Simulation summary

Formula  Case  Functional  Remark  Distance of the cobalt atom from its nominal lattice position [Å]
diamond cubic silicon  Co$_{Si}$ defect, neutral, 1 unpaired electron  r2SCAN  rough, as its electronic state depends on the k-points  0.07